Calculated properties

With r²SCAN, we obtain for Ru at the Σ19 (116)[1-10] symmetric tilt grain boundary in bcc Mo (one solute atom per 0.61 nm²) (remark: not checked against measurements) a surface binding energy of the solute relative to a substitutional site in bulk Mo, negative for binding, for the site inherited from the cleaved boundary of -1.07 eV.